Calculated properties

- M'-YTaO$_4$, Y$_{Ta}$[0], simulation box of 24 atoms: GGA-PBEsol maximum local spin moment 0.410 μB
- VNiSi (F-43m), (110) surface, 5.7 Å film: GGA-PBEsol maximum local spin moment 0.461 μB
- TiVTe$_4$ (No. 10): HSE maximum local spin moment 1.780 μB
- tetragonal WO3 (P4/ncc), N substituting for O (next to 1 W), 8.33% N: r²SCAN (remark: doubtful) maximum local spin moment 0.507 μB